We ran harmonic transition-state theory on r2SCAN+rVV10//rev-vdW-DF2 on the reaction RhCl3* + B* → RhCl2* + BCl* on Rh(111) precovered with 23.8 B per nm² (1.01 nm² cell) (remark: the same calculation in rev-vdW-DF2 missed its lab check on clean surfaces' barriers; the surface itself rearranges; the layer rearranges into a lower form than its reference; an adsorbed state may be short-lived; it may split as it lands; the layer has a lower arrangement that the search missed; the barrier may be too high, as the path starts above the reactants' lowest state; the slab's lower magnetic state isn't used; may be too fast, as any rise to the separated fragments isn't counted) and found that its common logarithm of the rate constant of the forward reaction in s⁻¹ per site, at 200 °C and unit coverages is -2.7, its common logarithm of the rate constant of the forward reaction in s⁻¹ per site, at 300 °C and unit coverages is -0.1 and its common logarithm of the rate constant of the forward reaction in s⁻¹ per site, at 400 °C and unit coverages is 1.7. When the gas-phase dissociative ionization e⁻ + SiI(NMe2)2 → SiI(NMe2)⁺ + NMe2 + 2 e⁻ is calculated with CCSD(T)//ωB97X-D3(BJ) (remark: not checked against measurements), the 0 K thermochemical limit for the reaction is 10.27 eV. We ran PBEsol ΔSCF on r2SCAN+rVV10 geometries on a C atom (bonded to 3 H and Al) of intact adsorbed AlMe2(OiPr) on adsorbate-free β-Si<sub>3</sub>N<sub>4</sub>(0001) (coverage 0.67 × 10¹⁴ cm⁻²) (remark: not checked against measurements; the surface is metastable, as it has a lower form; at best metastable, as a reacted form is lower) and found that its core-level C 1s binding-energy shift (relative to C bonded to 3 H and Al in gaseous AlMe2(OiPr), 1.95 Å from its heavy neighbour) is 0.62 eV. When an O vacancy near the interface of amorphous La2O3 on amorphous SiO2 (4.1 Å into the amorphous La2O3 from interface 1, at a site bonded to 4 La) is calculated with r2SCAN meta-GGA (remark: one site in one model; a lower electronic state wasn't relaxed; a nearby site is lower; a lower state of another sort isn't counted; not converged with the cell's size; a lower structure may be missing; the same calculation in HSE06 missed its lab check), the effective Hubbard correlation energy U of the defect at charge +1 is 0.98 eV. We ran r2SCAN+rVV10 on a shorted wurtzite-Al<sub>0.67</sub>Sc<sub>0.33</sub>N (0001) capacitor with Mo(110) as the lower and Al(111) as the upper electrode (8 cation planes thick, ordered alloy with zigzag chains of the rarer cation, bcc Mo and fcc Al strained to fit the film, abrupt single-domain model, at the bottom electrode) (remark: this method missed its lab check; an electrode reconstructed; includes any change in the interface's bonding) and found that its Φ<sub>n</sub>(P away from electrode) − Φ<sub>n</sub>(P toward electrode) is -0.44 eV and its effective interfacial screening length is -0.018 Å. We ran RPBE//rev-vdW-DF2 on the reaction Cu(Me-amd)* → Cu(CH3NC(CH3)NCH2)* + H* on Al-terminated θ-CuAl2(001) precovered with 6.8 CH3 per nm² (1.46 nm² cell, Me-amd: N,N'-dimethylacetamidinate) (remark: the surface itself rearranges; the layer rearranges into a higher form than its reference, and a lower one may exist) and found that its forward activation barrier from the adsorbed reactant is 1.73 eV, its transition-state energy referenced to the vapour-phase reactant is 0.27 eV and its E<sub>TS</sub>(covered) − E<sub>TS</sub>(clean), both relative to the gas phase is 2.38 eV. When Tc on Ti's site in tetragonal SrTiO3 (I4/mcm) (charge +1, spin 1, about C1 symmetry, nucleus: Ti with 6 O at 1.89 to 2.01 Å, 3.91 Å from the atom with the most spin) is calculated with HSE06 hybrid DFT (remark: hardly checked against measurements for such a metal; some of the distortion may be the host's own), the A<sub>iso</sub>(⁴⁷Ti) is 1.00 MHz and the axial component of the ⁴⁷Ti hyperfine tensor, (A∥ − a<sub>iso</sub>)/2 is -0.05 MHz. We ran ωB97M-V/C-PCM//B3LYP-D4 on HF attack on a Ga(OH)<sub>2</sub>(H<sub>2</sub>O)-AsH<sub>2</sub> cluster representing GaAs with Ga–As bond rupture in aqueous medium (1 extra explicit water, etchant concentration 1 mol dm⁻³, route on which the metal binds the new group first) (remark: this method missed its lab check; the metal has fewer neighbors than in many solids, so may react far more easily than its film; the metal may hold too few waters; ωB97M-V's barriers on metals are below measured ones) and found that its activation free energy at 25 °C (largest rise from the reactants or any earlier minimum) is 89.0 kJ mol⁻¹ and its log10(k<sub>Eyring</sub>/s⁻¹) per bond at 25 °C with 1 mol/L etchant is -2.8. When an O atom (bonded to 2 In and 1 Ga; 3.48 Å from the defect) at interstitial H (charge -1; as a hydroxyl; nearest metals Ga at 2.4 Å, Ga at 2.4 Å, In at 3.0 Å, In at 3.0 Å and Zn at 3.3 Å) in amorphous oxide with a metal composition of In:Ga:Zn = 3:1:1 is calculated with HSE06 on r2SCAN geometries (remark: such values missed their lab check; a learned potential made the glass; metals trap two of the electrons, and in HSE06 such forms are almost never as stable as charge +1; includes a lasting rearrangement of the glass), the ¹⁷O quadrupolar coupling constant C_Q is 5.49 MHz. We ran GGA-PBEsol on the band of the Zn-O stretch of O bonded to Hf and Zn (the higher in wavenumber of 2 such; one mode per cell) at the reacting site after the step Hf-O-H* + ZnEt2 → Hf-O-ZnEt* + C2H6 (earlier: HfCl4 binds at O-H and loses Cl as HCl, then H2O replaces the grafted group's Cl with OH, releasing HCl (three times)) on low-cristobalite SiO<sub>2</sub>(101) (single-silanol coverage: 4.9 nm⁻²) (simulation cell of 1.6 nm²) (remark: another conformer than in r2SCAN+rVV10; the product may have lower forms) and found that its mean internuclear distance r of the bonds taking part in the stretch is 1.847 Å. We ran HSE06 hybrid DFT on H_i near the interface of In<sub>0.5</sub>Ga<sub>0.5</sub>As grown pseudomorphically on InP(001) (7.0 Å into InP off interface 1, relaxed to 1 P bond(s) at charge +1 and to 1 In bond(s) at charge -1) (remark: one site in one model; its depth differs with its charge) and found that its total spin magnetic moment (q = -1) is 0.00 μB, its H–In bond length, the shortest bond of the H atom, in charge state -1 is 2.023 Å and its IAO charge of the H atom, charge state -1 is -0.27 e. We ran DD-PBE0 on a-InGaZnO<sub>4</sub> (cooled at 270 K/ps) with interstitial O (at a site where it rests at charge 0 as a peroxide ion, with O bonded to Zn at 2.00 Å, In at 2.09 Å, and O bonded to In at 2.12 Å, Zn at 2.27 Å, Zn at 2.32 Å) (remark: a learned potential made the glass; not checked against measurements, and a related check on crystals missed; one site in one model; includes a lasting rearrangement of the glass) and found that its E<sub>c</sub> − ε(0/2-) is 1.70 eV and its ε(0/2-) − E<sub>v</sub> is 1.53 eV.